Q: What does SevenNet-0 (machine-learned potential) give for Lu2VAsS8 (I-4m2) (remark: doubtful: the cell and its end members may not have kept one structure)?
A: The energy relative to the composition-weighted average of LuVS4 and LuAsS4 in their I41/amd forms is 8.729 meV atom⁻¹.